Computed values

Compound	System	Functional	Remark	Result
4H-SiC(0001) surface with one OH group bonded to each topmost Si	reaction Ru(tmm)(CO)3 → Ru(tmm)(CO)2* + CO (Ru(tmm)(CO)3 = tricarbonyl(trimethylenemethane)ruthenium), surface cell area 0.98 nm²	rev-vdW-DF2//r2SCAN+rVV10	r2SCAN+rVV10 missed its lab check on barriers; a higher saddle may lie on the way; on the hexagonally stacked one of this polytype's two terraces	barrier height measured from the adsorbed state 1.88 eV; TS energy relative to separated reactants 1.49 eV
vacant O site in amorphous InGaZnO4 (3 K/ps quench)	sample #3, 168 atoms	DD-PBE0	a learned potential made the glass; not checked against measurements	EC − ε(+2/0) with each charge state at its lowest-energy site 0.23 eV
clean TiN(100)	reaction CF3C2H4SH → C3H4F3S* + H* (by C-H scission, with the H going to the surface's N), surface cell area 1.16 nm²	r2SCAN+rVV10	this method missed its lab check on barriers	barrier height measured from the adsorbed state 0.88 eV; TS energy relative to separated reactants -0.11 eV
Ge dangling bond back-bonded to three Si atoms near the SiO2/relaxed Si0.75Ge0.25(001) interface	0.5 Å into the Si0.75Ge0.25 from interface 2, total charge +1, reaction: Ge-H + H on an anion → bare Ge + H2	r²SCAN	one path at one site in one model; the same calculation in HSE06 missed its lab check	ΔE‡ (forward) 0.33 eV; reverse reaction barrier 0.24 eV; reaction energy, ΔE 0.09 eV
bare (-111) surface of monoclinic HfO2	etch step CF4(g) → CF3 (on 1 O) + F (on 1 Hf) (CF4 breaking its C-F bond), 1.31 nm² supercell	rev-vdW-DF2//r2SCAN+rVV10	not checked against measurements	barrier height measured from the adsorbed state 1.84 eV; TS energy relative to separated reactants 1.58 eV; activation energy of the reverse reaction 3.48 eV; highest overall barrier between any state and a later state on the energy profile 1.84 eV
polar orthorhombic (Pca21) ZrO2 with La on 12.5% of the cation sites and Ta on 12.5% of the cation sites	stress-free, one quasi-random Zr24La4Ta4O64 cell, single domain, axis 1 the long one and 3 along the polarization as counted from fluorite	r2SCAN+rVV10	not checked against measurements; the polar phase is strongly distorted	piezoelectric stress coefficient e31 -1.87 C/m2; piezoelectric stress coefficient e32 -1.95 C/m2; piezoelectric stress coefficient e15 -0.45 C/m2; piezoelectric stress coefficient e24 0.75 C/m2
a-AlN	reaction Al-N + HBr → Al-Br + H-N of one molecule with one Al-N bond, at one 2.06 Å bond picked as typical, with the attacked Al bonded to 4 N, and the leaving N to 5 Al at angles of 90°, 96°, 110° and 154° to the bond, in the product	r2SCAN+rVV10	a learned potential made the glass; other bonds change too; the molecule falls apart with no barrier; the attacked bond doesn't fully break	Al–N distance for the scissile bond (attacked to departing atom) 2.04 Å; Al–Br distance (attacked atom to the molecule's Br) 2.95 Å; distance d(Br–H) between the molecule's Br and the H being transferred 2.11 Å; separation between the departing nitrogen and the hydrogen being transferred 1.03 Å
gas-phase dissociation ZnEt(nPr)⁺ → ZnEt + nPr⁺ (rearranged)	-	ωB97M-V//ωB97X-D3(BJ)	not checked against measurements	dissociation energy D_0 1.82 eV